According to HSE, the (10-14) facet of ZrNb3(PO4)6 in R3, no. 146 (terminated by 2 O, with 2 P beneath, from the bulk band edges) has an ionization energy of 6.23 eV.